Calculated properties

zincite (ZnO), Sr substituting for Zn, charge state 0, defect concentration 1×10²⁰ cm⁻³, T = 300 K, within the RTA; PBEsol (partly with r2SCAN force constants) + T-matrix and Boltzmann transport (remark: the same calculation in r2SCAN missed its lab check); frequency below which phonons contribute 50% of κL 2.4 THz; phonon mean free path at 50% cumulative thermal conductivity 55 nm
zinc blende ZnSe (F-43m), Ga substituting for Zn, defect charge +1, conc. 1E20 cm-3, temp. 300 K, relaxation-time approx., w/o free-carrier scattering; PBEsol (partly with r2SCAN force constants) + T-matrix and Boltzmann transport (remark: the same calculation in r2SCAN missed its lab check on dopants that give free carriers; the defect's scattering is probably a little low); frequency below which phonons contribute 50% of κL 1.2 THz; phonon mean free path at 50% cumulative thermal conductivity 190 nm
BN (F-43m), Fe substituting for B, 300 K, defect conc. 1E20/cm3, q = -1, 4 unpaired e⁻, relaxation-time approx., excl. free-carrier scattering; r2SCAN + T-matrix and Boltzmann transport (remark: this method missed its lab check on dopants that give free carriers; the defect's scattering is probably a little low; leaves out scattering by the defect's spin or reorientation); frequency below which phonons contribute 50% of κL 11 THz; phonon mean free path at 50% cumulative thermal conductivity 92 nm
4H-SiC (P63mc), Ag on Si's site, 4H polytype, hexagonal (h) Si site, charge -1, 2 unpaired electrons, no free-carrier scattering, 1e20 defects/cm³, 300 K, relaxation-time approximation; PBEsol (partly with r2SCAN force constants) + T-matrix and Boltzmann transport (remark: the same calculation in r2SCAN missed its lab check on dopants that give free carriers; the defect's scattering is probably a little low; leaves out scattering by the defect's spin or reorientation; may not be converged in the phonon mesh; rough, as its electronic state depends on the k-points; the force constants are rough; sensitive to a small gap between the defect's levels); frequency below which phonons contribute 50% of κL 2.0 THz; phonon mean free path at 50% cumulative thermal conductivity 700 nm
AlSb (aluminum antimonide) (F-43m), Cu interstitial, defect charge +1, conc. 1E20 cm-3, temp. 300 K, relaxation-time approx., w/o free-carrier scattering; PBEsol (partly with r2SCAN force constants) + T-matrix and Boltzmann transport (remark: the same calculation in r2SCAN missed its lab check on dopants that give free carriers; the defect's scattering is probably a little low; rough, as an atom is too loosely held to be harmonic); frequency below which phonons contribute 50% of κL 1.0 THz; phonon mean free path at 50% cumulative thermal conductivity 600 nm
ZnInGaO4 (zinc indium gallium oxide) (R3m), vanadium substituting for Zn, RTA at 300 K, ordered configuration, 1×10²⁰ cm⁻³ defects in the +1 charge state with 2 unpaired electrons each, without scattering by free carriers; HSE06 (partly with r2SCAN force constants) + T-matrix and Boltzmann transport (remark: the same calculation in r2SCAN missed its lab check on dopants that give free carriers; the defect's scattering is probably a little low; leaves out scattering by the defect's spin or reorientation; the real, disordered material conducts heat much less well); frequency below which phonons contribute 50% of κL 1.8 THz; phonon mean free path at 50% cumulative thermal conductivity 170 nm
cubic diamond (C), Ni at a substitutional site, defect charge +2, conc. 1E20 cm-3, temp. 300 K, relaxation-time approx., w/o free-carrier scattering; r2SCAN + T-matrix and Boltzmann transport (remark: this method missed its lab check on dopants that give free carriers); frequency below which phonons contribute 50% of κL 10 THz; phonon mean free path at 50% cumulative thermal conductivity 270 nm
corundum-type Ga2O3, F interstitial, defect charge -1, conc. 1E20 cm-3, temp. 300 K, relaxation-time approx., w/o free-carrier scattering; r2SCAN + T-matrix and Boltzmann transport (remark: this method missed its lab check on dopants that give free carriers; the defect's scattering is probably a little low); frequency below which phonons contribute 50% of κL 2.5 THz; phonon mean free path at 50% cumulative thermal conductivity 69 nm